Calculated properties

S substituting for Cl in LiAgCl2 (P-4m2) (1 in 16) was studied in PBEsol, where its net spin magnetisation per cell equals 1 μB and its largest atomic spin magnetic moment equals 0.329 μB.
Within optB88-vdW, a neutral Ca monovacancy in orthorhombic CaAl<sub>2</sub>S<sub>2</sub>Se<sub>2</sub> (Cccm) (supercell of 56 atoms) (remark: doubtful) is found to have a net spin magnetisation per cell of 0.305 μB and a largest atomic spin magnetic moment of 0.033 μB.
Within LDA, Ge replacing Mo in rhombohedral MoS<sub>2</sub> (1 in every 16 substituted) (remark: doubtful) is found to have a net spin magnetisation per cell of 0.001 μB.
A neutral Mg vacancy (next to 4 Te) in Mg2Zn2STe3 (Pm) (32-atom cell) was studied in r2SCAN (remark: doubtful: the moment doesn't fit the electron count, so bands are partly filled on this k-mesh), where its net spin magnetisation per cell equals 1.782 μB and its largest atomic spin magnetic moment equals 0.229 μB.